Calculated properties

When the reaction Mo(C6H6)2 → Mo(C6H6)* + C6H6 on AlN(0001) with θ(NH2) = 0.75 and θ(NH3) = 0.25 per top-layer Al atom (1.00 nm² supercell) is calculated with rev-vdW-DF2//r2SCAN+rVV10 (remark: r2SCAN+rVV10 missed its lab check on barriers; a lower path may exist; from a constrained structure, not a true saddle; the polar slab has an unscreened field), the activation barrier relative to the adsorbed state is 2.06 eV.
When the reaction O-SiMe3* + WF6 → O-WF5* + SiMe3F (inhibitor's displacement; following O-H* + SiMe3(NMe2) → O-SiMe3* + HNMe2; the grafted Si is bonded to one O of the surface) on α-cristobalite SiO2(101) with 4.9 single Si-OH groups per nm² (1.63 nm² surface cell) is calculated with RPBE//r2SCAN+rVV10 (remark: not checked against measurements; a higher saddle may lie on the way), the E_a from the adsorbed state is 3.21 eV, the TS energy vs. separated reactants is 3.50 eV, the barrier for the back reaction of the adsorbed products is 3.49 eV and the effective energy barrier including the desorption step (largest climb from any state to any later state) is 3.50 eV.
We ran rev-vdW-DF2//r2SCAN+rVV10 on the reaction C2H2(g) → C2H2* (addition to dangling bonds; one C atom bonds to each site) at the two atoms of one dimer (bare Si and bare Si) on otherwise H-covered 3C-SiC(001)-2×1 (1.52 nm² cell) (remark: r2SCAN+rVV10 missed its lab check on barriers; a barrierless path may exist; its electronic state is in doubt; the saddle may be that of another motion) and found that its E_a from the adsorbed state is 0.00 eV, its TS energy vs. separated reactants is -0.94 eV and its reverse reaction barrier is 2.35 eV.
We ran RPBE//r2SCAN+rVV10 on the reaction N-TaCl4* + NH3 → N-TaCl3(NH2)* + HCl (co-reactant's ligand exchange; following N-H* + TaCl5 → N-TaCl4* + HCl; the grafted Ta is bonded to one N of the surface; one surface proton has also moved) on β-Si3N4(0001) with 6.0 NH2 and 6.0 NH per nm² (1.50 nm² cell) (remark: r2SCAN+rVV10 missed its lab check on barriers; the saddle may be that of another motion) and found that its E_a from the adsorbed state is 0.98 eV, its TS energy vs. separated reactants is 0.59 eV and its E_b,rev from an intermediate state is 0.33 eV.
When the reaction Si-O + H2O → Si-OH + H-O of one molecule with one Si-O bond in Zn2SiO4 glass (at the bond giving the lowest saddle point located) is calculated with PBE0-D3(BJ) on r2SCAN+rVV10 geometries (remark: barely checked against measurements; a learned potential made the glass; probably about 0.2 eV too low, to judge by coupled cluster on molecules; the search is unsure in glasses with a metal; the molecule may have easier ways to react; includes the molecule's move from another atom, where it may react more easily), the reaction barrier measured from the molecule's most stable state beside the bond is 0.83 eV.
When the ligand transfer F* + BBr3 → Br* + BFBr2, which hands Br to a top Hf atom (originally bonded to 5 F and 3 O) on fluorinated monoclinic HfO2(-111), with 18.3 F per nm² (1.31 nm² cell) is calculated with HSE06-D3(BJ)//r2SCAN+rVV10 (remark: r2SCAN+rVV10 missed its lab check on barriers; a lower path may exist; a surface atom is also pulled from its site; the starting site has a lower form; the surface is metastable, as it has a lower form), the E_a from the adsorbed state is 0.76 eV, the E_TS relative to the separated reactants is 0.18 eV and the E_TS − E_products(ads) is 0.67 eV.
When the ligand transfer F* + Ga(CH3)3 → CH3* + GaF(CH3)2, which hands CH3 to a top Zn atom (originally bonded to 4 F and 1 O) on fluorinated wurtzite ZnO(10-10), with 11.9 F per nm² (1.34 nm² cell) is calculated with r2SCAN+rVV10 (remark: this method missed its lab check on barriers; a higher saddle may lie on the way; a lower path may exist; the barrier may be largely the molecule's release from another site; the surface is metastable, as it has a lower form), the E_a from the adsorbed state is 0.28 eV, the E_TS relative to the separated reactants is -0.63 eV, the E_TS − E_products(ads) is 0.66 eV and the overall activation barrier including product desorption (maximum energy increase from any state to a subsequent one) is 1.52 eV.
When the etch step (*Ge)(*GeH)2GeH + HF(g) + HF(g) → (*Ge)(*GeH)2GeF + HF(g) + H2(g) (HF replacing H, with a second HF as the proton's relay) on H-covered Ge(110) with one adatom bound to each topmost Ge (1.36 nm² surface cell) is calculated with rev-vdW-DF2//r2SCAN+rVV10 (remark: r2SCAN+rVV10 missed its lab check on barriers), the E_a (from the adsorbed state) is 1.07 eV, the E_TS (relative to separated reactants) is 0.59 eV and the transition-state energy relative to the adsorbed products is 1.51 eV.
We ran r2SCAN+rVV10 on the reaction MoCl3* → MoCl2* + Cl* (further dissociation; following MoCl5 → MoCl4* + Cl* and then MoCl4* → MoCl3* + Cl*; the grafted Mo is bonded to three Mo of the surface) on bare Mo(110) (1.12 nm² cell) (remark: not checked against measurements) and found that its activation energy is 0.04 eV and its reverse reaction barrier is 0.60 eV.
We ran rev-vdW-DF2//r2SCAN+rVV10 on the reaction Ru(tmm)(CO)3 → Ru(tmm)(CO)2* + CO* (Ru(tmm)(CO)3 = tricarbonyl(trimethylenemethane)ruthenium) at a full inhibitor layer of benzenethiol (bound by PhSH → C6H5S* + ½ H2; 2.8 per nm²) on TiN (100), bare (1.78 nm² supercell) (remark: not checked against measurements; a higher saddle may lie on the way; from a constrained structure, not a true saddle; its electronic state is in doubt; other bonds change too) and found that its activation barrier relative to the adsorbed state is 1.22 eV.
When the reaction Si-O + H2O → Si-OH + H-O of one molecule with one Si-O bond in amorphous Y2Si2O7 (at the bond with the lowest transition state found) is calculated with r2SCAN+rVV10 (remark: barely checked against measurements; a learned potential made the glass; probably about 0.2 eV too low, to judge by coupled cluster on molecules; the search is unsure in glasses with a metal; the molecule may have easier ways to react; the attacked bond doesn't fully break; a higher saddle may lie on the way; includes the molecule's move from another atom, where it may react more easily), the reaction barrier measured from the molecule's most stable state beside the bond is 1.07 eV.
We ran HSE06-D3(BJ)//r2SCAN+rVV10 on the reaction O-H* + HfCp2Cl2 → O-Hf(C5H5)Cl2* + CpH (HfCp2Cl2 = dichlorobis(cyclopentadienyl)hafnium) on amorphous MoO3 with 4.1 OH per nm² (a model of molybdenum's native oxide) (1.46 nm² cell) (remark: r2SCAN+rVV10 missed its lab check on barriers; from a constrained structure, not a true saddle; one patch of a glass that a learned potential made) and found that its activation barrier relative to the adsorbed state is 1.22 eV and its apparent activation energy relative to the separated reactants is 0.47 eV.